DFT results

The band of the antisymmetric deformation of GeH3 bonded to Ge (2 modes per cell) at the reacting site after the step Ge2H6(g) → Ge2H5* + H* (at the two atoms of one dimer (bare Si and bare Ge)) on otherwise H-covered Si(001)-2×1 (2.4 nm² cell) was studied in rev-vdW-DF2 (remark: the product may have lower forms), where its intensity-weighted mean harmonic frequency equals 847 cm⁻¹.